Calculations on Hg6Cu (R-3m) with r2SCAN+SOC yield a density of states within about 0.2 eV of the Fermi level of 0.277 states/eV per atom.